| crystal | space group | system | theory | result |
|---|---|---|---|---|
| Li4GeO4 | Cmcm, #63 | at 300 K | DFT (r2SCAN) | lattice thermal conductivity (a) 9.9 W/(m K); lattice thermal conductivity (b) 8.9 W/(m K); lattice thermal conductivity (c) 12 W/(m K) |
| palladium platinum sulfide (PdPtS2) | Pmmm, #47 | at 300 K | DFT (r2SCAN) | lattice thermal conductivity (a) 44 W/(m K); lattice thermal conductivity (b) 70 W/(m K); lattice thermal conductivity (c) 42 W/(m K) |
| ordered In0.5GaAl0.5O3 | C2/c, #15 | at 300 K | DFT (r2SCAN) | lattice thermal conductivity 13 W/(m K); isotopically pure lattice thermal conductivity 13 W/(m K); lattice thermal conductivity in 100 nm grains 6.4 W/(m K); lattice thermal diffusivity 4.8 mm²/s; isochoric heat capacity 2.73 MJ/(m³ K); heat capacity weighted anharmonic linewidth percent of frequency 1.2 |
| Fe3TeO8 | P2, #3 | at 600 K | r2SCAN+U | lattice thermal conductivity (a) 5.4 W/(m K); lattice thermal conductivity (b) 4.4 W/(m K); lattice thermal conductivity (c) 6.2 W/(m K) |
| pseudowollastonite-type BaGeO3 | - | at 300 K | DFT (r2SCAN) | lattice thermal conductivity (a) 2.0 W/(m K); lattice thermal conductivity (b) 2.1 W/(m K); lattice thermal conductivity (c) 2.7 W/(m K) |
| rubidium cadmium bromide (RbCdBr3) | Pnma, #62 | at 300 K | r2SCAN+rVV10 | lattice thermal conductivity (a) 0.56 W/(m K); lattice thermal conductivity (b) 0.97 W/(m K); lattice thermal conductivity (c) 0.48 W/(m K) |
| defect stannite ZnGa2Se4 | - | at 300 K | DFT (r2SCAN) | lattice thermal conductivity (a) 9.9 W/(m K); lattice thermal conductivity (b) 9.9 W/(m K); lattice thermal conductivity (c) 8.4 W/(m K) |
| gold iridium sulfide (AuIrS2) | R-3m, #166 | at 600 K | DFT (r2SCAN) | lattice thermal conductivity (a) 16 W/(m K); lattice thermal conductivity (b) 16 W/(m K); lattice thermal conductivity (c) 15 W/(m K) |
| silver nickel iridium fluoride (AgNiIrF6) | P-31c, #163 | at 300 K | r2SCAN+U | lattice thermal conductivity 2.0 W/(m K); isotopically pure lattice thermal conductivity 2.0 W/(m K); lattice thermal conductivity in 100 nm grains 1.7 W/(m K); lattice thermal diffusivity 0.80 mm²/s; isochoric heat capacity 2.47 MJ/(m³ K); heat capacity weighted anharmonic linewidth percent of frequency 2.9 |
| scheelite-type RbIO4 | - | at 300 K | DFT (r2SCAN) | lattice thermal conductivity (a) 0.96 W/(m K); lattice thermal conductivity (b) 0.96 W/(m K); lattice thermal conductivity (c) 0.85 W/(m K) |
| barium erbium nickel oxide (BaEr2NiO5) | Immm, #71 | at 300 K | r2SCAN+U | lattice thermal conductivity 3.5 W/(m K); isotopically pure lattice thermal conductivity 3.5 W/(m K); lattice thermal conductivity in 100 nm grains 2.8 W/(m K); lattice thermal diffusivity 1.4 mm²/s; isochoric heat capacity 2.59 MJ/(m³ K); heat capacity weighted anharmonic linewidth percent of frequency 4.6 |
| delafossite CuGaO2 | R-3m | at 600 K | DFT (r2SCAN) | lattice thermal conductivity (a) 9.6 W/(m K); lattice thermal conductivity (b) 9.6 W/(m K); lattice thermal conductivity (c) 16 W/(m K) |
| barium magnesium phosphide (BaMg2P2) | P-3m1, #164 | at 600 K | r2SCAN+rVV10 | lattice thermal conductivity (a) 3.6 W/(m K); lattice thermal conductivity (b) 3.6 W/(m K); lattice thermal conductivity (c) 2.6 W/(m K) |
| Na3FeO3 | P21/c | at 300 K | r2SCAN+U | lattice thermal conductivity 2.9 W/(m K); isotopically pure lattice thermal conductivity 2.9 W/(m K); lattice thermal conductivity in 100 nm grains 2.4 W/(m K); lattice thermal diffusivity 1.1 mm²/s; isochoric heat capacity 2.57 MJ/(m³ K); heat capacity weighted anharmonic linewidth percent of frequency 3.3 |
| tetragonal Lu2Ge2O7 | - | at 600 K | DFT (r2SCAN) | lattice thermal conductivity 2.6 W/(m K); isotopically pure lattice thermal conductivity 2.6 W/(m K); lattice thermal conductivity in 100 nm grains 2.1 W/(m K); lattice thermal diffusivity 0.85 mm²/s; isochoric heat capacity 3.01 MJ/(m³ K); heat capacity weighted anharmonic linewidth percent of frequency 4.2 |
| NiAsO4 | I41md, #109 | at 300 K | r2SCAN+U | lattice thermal conductivity (a) 12 W/(m K); lattice thermal conductivity (b) 12 W/(m K); lattice thermal conductivity (c) 24 W/(m K) |